Computed values

| Formula | Symmetry | System | Functional | Frequency at 50% cumulative lattice thermal conductivity for 100 nm grains [cm-1] | Frequency at 90% cumulative lattice thermal conductivity for 100 nm grains [cm-1] |
|---|---|---|---|---|---|
| TiGe2O6 | C2/c | at 300 K | DFT-r2SCAN | 95 | 303 |
| rhombohedral PtK$_4$As$_2$ | R$\bar{3}$m | at 300 K | r2SCAN+rVV10 | 32 | 77 |
| orthorhombic MnGeO | Imm2 | at 300 K | DFT-r2SCAN | 71 | 229 |
| CaMn2Bi2 | P21/m | at 300 K | DFT-r2SCAN | 35 | 63 |
| rhombohedral thallium bismuth disulfide | R$\bar{3}$m | at 300 K | r2SCAN+rVV10 | 46 | 168 |
| indium β-alumina (Al$_{11}$InO$_{17}$) | - | at 600 K | DFT-r2SCAN | 145 | 403 |
| ZnIn2Se4 | P-42m | at 300 K | r2SCAN+rVV10 | 45 | 84 |
| Hg2SnSiP4 | I-4 | at 600 K | DFT-r2SCAN | 33 | 115 |
| rhombohedral magnesium selenide | R3m | at 300 K | r2SCAN+rVV10 | 74 | 125 |
| monoclinic GaZnCuSe$_3$ | Cm | at 300 K | DFT-r2SCAN | 51 | 106 |
| cubic spinel zinc aluminum sulfide | - | at 300 K | DFT-r2SCAN | 87 | 236 |
| trigonal GaPdLiF$_6$ | P$\bar{3}$1c | at 600 K | DFT-r2SCAN | 63 | 140 |
| monoclinic Sc$_4$Te$_5$S | C2/m | at 300 K | r2SCAN+rVV10 | 52 | 114 |
| orthorhombic Ti$_2$Zn$_2$SrO$_7$ | Imm2 | at 600 K | DFT-r2SCAN | 78 | 392 |
| O3-RhNaO$_2$ | R$\bar{3}$m | at 600 K | DFT-r2SCAN | 141 | 249 |
| orthorhombic MnSbO$_4$ | Cmmm | at 600 K | r2SCAN+U | 145 | 335 |
| rock-salt strontium polonide | - | at 300 K | r2SCAN+rVV10 | 49 | 71 |
| 8H-ZnS | P63mc | at 600 K | DFT-r2SCAN | 69 | 135 |
| cubic GaRhFeTi | F$\bar{4}$3m | at 300 K | DFT-r2SCAN | 130 | 227 |
| GdInO3 | Pnma | at 300 K | DFT-r2SCAN | 89 | 436 |
| triclinic SbOF$_3$ | P$\bar{1}$ | at 300 K | r2SCAN+rVV10 | 36 | 220 |
| orthorhombic ZnMgLa$_2$S$_5$ | Cmc2$_1$ | at 600 K | DFT-r2SCAN | 53 | 132 |
| rhombohedral VCr$_2$ScO$_6$ | R3 | at 600 K | r2SCAN+U | 128 | 283 |
| Ba3SeS2 | Immm | at 300 K | r2SCAN+rVV10 | 58 | 102 |